According to DD-PBE0, an interstitial N2 molecule in amorphous In-Ga-Zn oxide (In:Ga:Zn = 1:1:4) (at a site beside a void where it rests at charge 0 as an N2 molecule, with N bonded to no metal, and N bonded to no metal, Fermi level at the conduction band minimum, against N2 gas) (remark: a learned potential made the glass; not checked against measurements; without dispersion; one site in one model) has a defect formation energy, q = 0 of 0.65 eV.